Simulation summary

* dried amorphous SiO2 surface exposing strained Si sites (free OH density 1.4 nm⁻²), reaction [C2H6N]* + MoCl5 → Cl* + [C2H6N]MoCl4 at a full inhibitor layer of (dimethylamino)trimethylsilane (bound by SiMe3(NMe2) → SiC3H9* + C2H6N*; 0.7 per nm²), surface cell area 1.45 nm², p = 10 Pa: transition-state theory on HSE06-D3(BJ)//r2SCAN+rVV10 (remark: not checked against measurements; one patch of a glass that a learned potential made; the slab has a lower form; with estimated vibrations) Arrhenius activation energy referenced to the adsorbed state at 400 °C 1.58 eV, log10 k_fwd (k_fwd in s⁻¹, adsorbed reactant) at 400 °C -0.2, log10 of the reverse rate constant in s⁻¹ at 400 °C 0.9, log10 of the reactive sticking probability at 400 °C -10.4